Calculated properties

[TPSS] LaRhP (P-6m2): electronic density of states near the Fermi level (within about 0.2 eV) = 0.664 states/eV per atom, mean Fermi speed = 4.114 10⁵ m/s
[OFR2] Mn2Ge (P63/mmc), -0.5% biaxial strain in the (0001) plane: electronic density of states near the Fermi level (within about 0.2 eV) = 0.733 states/eV per atom, spin polarization near the Fermi level = -14.23 %, maximum local spin moment = 2.628 μ_B, elastic strain energy = 1.074 meV/atom, mean in-plane normal stress in the tension-positive convention = -2.292 GPa
[DFT-HSE06] Ge4 Mo1 W1 (C2/m): electronic density of states near the Fermi level (within about 0.2 eV) = 0.087 states/eV per atom
[DFT-r2SCAN] Ca1 In3 (Fm-3m) (remark: doubtful): electronic density of states near the Fermi level (within about 0.2 eV) = 0.530 states/eV per atom, mean Fermi speed = 9.587 10⁵ m/s
[DFT-HSE06] Au5 Cu1 (P-3m1): electronic density of states near the Fermi level (within about 0.2 eV) = 0.238 states/eV per atom
[DFT (LDA)] Cu1 Ga1 Hf2 (Amm2): electronic density of states near the Fermi level (within about 0.2 eV) = 0.943 states/eV per atom, mean Fermi speed = 3.223 10⁵ m/s
[r2SCAN-L] Ag1 Ni7 (Fm-3m) (remark: doubtful): electronic density of states near the Fermi level (within about 0.2 eV) = 1.332 states/eV per atom
[DFT-r2SCAN] TaPt (Cmcm), +3% biaxial strain in the (010) plane, other dimensions held: electronic density of states near the Fermi level (within about 0.2 eV) = 0.746 states/eV per atom, mean Fermi speed = 3.313 10⁵ m/s, elastic strain energy = 46.82 meV/atom, mean in-plane normal stress in the tension-positive convention = 13.99 GPa
[DFT (LDA)] SrScAl2 (Amm2): electronic density of states near the Fermi level (within about 0.2 eV) = 0.694 states/eV per atom, mean Fermi speed = 2.913 10⁵ m/s
[HISS] As1 Ga2 N1 (P3m1), (0001)-plane biaxial strain: -0.5%: electronic density of states near the Fermi level (within about 0.2 eV) = 0.069 states/eV per atom, elastic strain energy = 0.623 meV/atom, mean in-plane normal stress in the tension-positive convention = -1.206 GPa
[LDA+SOC] TiAs (P-6m2), -2% biaxial strain in the (0001) plane: electronic density of states near the Fermi level (within about 0.2 eV) = 1.271 states/eV per atom, maximum local spin moment = 0.340 μ_B, largest single-atom μ_orb (magnitude) = 0.011 μ_B
[DFT-PBEsol] Ni1 Si2 Y2 Zn1 (Pmm2): electronic density of states near the Fermi level (within about 0.2 eV) = 0.644 states/eV per atom, shear modulus (VRH average) = 53.33 GPa, aggregate Young's modulus Y (VRH) = 135.7 GPa, isotropic Poisson ratio (VRH) = 0.272, longitudinal sound velocity vl (polycrystalline) = 5.620 km/s, vt (polycrystal) = 3.146 km/s